DFT results

According to SevenNet-l3i5 (machine-learned potential), trigonal BaV2PdO8 (P-3) has a shear modulus (Hill average) of 22.99 GPa, a Young's modulus (Hill average) of 54.72 GPa, an elastic constant C11 of 52.74 GPa, an elastic constant C12 of 4.86 GPa, an elastic constant C13 of 23.54 GPa and an elastic constant C33 of 66.70 GPa.
At the LAK level, Pb4MgS3Se2 (I4mm) (remark: doubtful: it includes the strain energy of another functional's geometry) shows a formation energy of -0.8 eV per atom.
At the GGA-PBEsol level, ZrNbCGe (P-3m1) shows a lowest optical phonon at the zone centre (negative if imaginary) of 89.43 cm⁻¹, a resistivity from phonons at 300 K (in the basal plane) of 19.68 μΩ cm, a resistivity from phonons at 300 K (along c) of 41.04 μΩ cm, an electron-phonon coupling constant λ of 0.392 and an electrons' mean free path at 300 K of 6.985 nm.
According to r²SCAN, hexagonal Re3SnGe2 (P6/mmm) (same cell size and shape as Mn3SnGe2) (remark: without LO-TO splitting) has a highest zone-center phonon frequency of 337 cm⁻¹.